formula & space group & system & functional & remark & result & measured \\
\hline
Zn$_{2}$SnO$_{4}$ & Pbam & biaxially strained by -0.5% in the (001) plane & r2SCAN meta-GGA & - & mean electron effective mass 0.21 electron masses & unstrained Zn2SnO4 (Fd-3m): electron mass = 0.23 m_e \\
ordered TiSi$_{0.875}$Ge$_{0.125}$ & P2/m & +2.4% axial strain along [100] at fixed cross-section & GGA-PBE & doubtful & energy relative to the unstrained cell 3.367 meV/atom & - \\
AcN & P6$_{3}$mc & biaxially strained by +1.5% in the (0001) plane & GGA-PBEsol & - & density of states within about 0.2 eV of the Fermi level 0.064 states/eV per atom & - \\
Cr$_{4}$GaSe$_{8}$ & F$\bar{4}$3m & lattice fixed to that of Mo$_{4}$GaSe$_{8}$ & r2SCAN meta-GGA & - & density of states within about 0.4 eV of the Fermi level 0.246 states/eV per atom; spin polarisation near the Fermi level 92.32 %; largest spin moment on one atom 2.735 μB & - \\
MnRu3Pt2Pd2 & Pmmm & - & MACE-MPA-0 (machine-learned potential) & not the ground state & formation energy -0.01 eV per atom & - \\
ordered Sr$_{0.5}$Ca$_{0.5}$HfO$_{3}$ & Fm$\bar{3}$m & - & MACE-MPA-0 (machine-learned potential) & - & formation energy -3.46 eV per atom & - \\
PtSeS & P$\bar{3}$m1 & - & PBE+D3(BJ) & - & shear modulus (Hill average) 46.67 GPa; Young's modulus (Hill average) 113.2 GPa; elastic constant C11 208.4 GPa; elastic constant C12 63.59 GPa; elastic constant C13 37.91 GPa; elastic constant C33 49.83 GPa & - \\
CuH$_{4}$NiO$_{4}$ & P$\bar{1}$ & - & rVV10 & doubtful & mean electron effective mass 2.24 electron masses & - \\
ordered W$_{0.25}$Mo$_{0.75}$Se$_{0.75}$Te$_{1.25}$ & Pm & biaxially strained by -1.5% in the (001) plane & PBE+D3(BJ) & - & computed band gap 0.00 eV & - \\
SbFeO$_{3}$ & P4mm & - & PET-OMat-S (machine-learned potential) & not the ground state & lowest optical phonon at the zone centre (negative if imaginary) -126.6 cm⁻¹ & - \\
SnGe$_{2}$Sb$_{2}$S$_{6}$ & R3m & - & r2SCAN+rVV10 & - & density 4.507 g/cm³; mean distance to the nearest neighbour 2.605 Å; lattice constant a 3.784 Å; lattice constant c 62.38 Å; mean distance from the S site to its first shell of neighbours 2.857 Å & - \\
NiAsS3 & C2/m & - & GGA-PBE & - & density of states within about 0.2 eV of the Fermi level 0.534 states/eV per atom & - \\